Calculated properties

We ran DFT-LDA on polar orthorhombic (Pca21) HfO2 with Y on 12.5% of the cation sites and compensating vacancies on 3.12% of the O sites ((001) film at +2% biaxial strain, one quasi-random Hf28Y4O62 cell, single domain, axis 1 the long one and 3 along the polarization as counted from fluorite) (remark: not checked against measurements) and found that its effective piezoelectric coefficient d33,f of a clamped film along the film normal is -4.31 pm/V.
We ran rev-vdW-DF2//r²SCAN+rVV10 on the reaction Sc* + 3 F* + NMe3(g) → Sc vacancy + ScF3(NMe3)(g) at a top Sc atom (originally bonded to 5 F) on 5-fold site on the ScF₃(100) surface (1.62 nm² cell) (remark: not checked against measurements; includes a rearrangement of the surface; the vacancy's form may be peculiar to r2SCAN+rVV10) and found that its overall reaction energy per atom removed is 3.45 eV.
We ran ωB97X-D3(BJ) on the gas-phase ligand exchange AlF3 + Si(CH3)3(N(CH3)2) → Al(N(CH3)2)F2 + SiF(CH3)3 and found that its distance between the Al and F atoms of the reacting bond in the first reactant is 1.64 angstrom, its Mayer bond order (MBO) of the reactive Al–F bond in the first reactant is 1.15, its Al Hirshfeld charge (first reactant) is 0.86 e, its R_Si–N (reacting bond in reactant 2) is 1.74 angstrom, its Mayer bond order of the reacting Si-N bond in the second reactant is 1.07 and its Si Hirshfeld charge (reactant 2) is 0.41 e.
When Be on the Ga site neighboring In on the Ga site in gallium nitride (charge -1, atom: In with 4 N at 2.09 to 2.13 Å, part of the defect) is calculated with r²SCAN ΔSCF (remark: such values missed their lab check, which had only other elements), the In 3d core-level shift with respect to In_Ga in the 0 charge state is -0.44 eV, the initial-state contribution to the In 3d core-level shift relative to substitutional In on the Ga site in charge state 0 is -0.44 eV and the final-state component of the In 3d CLS (vs. In_Ga with q = 0) is 0.00 eV.